* thermal atomic layer deposition of ruthenium from Ru(2,4-dimethylpentadienyl)2 and H2O on the Ru(10-11) surface, doses: 10 Pa for 2 s then 100 Pa for 10 s, with 5 s purges, dmpd: 2,4-dimethylpentadienyl: a mean-field microkinetic model on RPBE//rev-vdW-DF2 (worse than guessing on published processes) (remark: this model missed its lab check; the model has no sink for the precursor's carbon, so any that stays limits growth; no growth of Ru; that may be false, as this functional puts deposition too far uphill) net Ru growth per cycle (100 °C) 0.00 atoms/nm², net Ru growth per cycle (200 °C) 0.00 atoms/nm², net Ru growth per cycle (300 °C) 0.00 atoms/nm², net Ru growth per cycle (400 °C) 0.00 atoms/nm²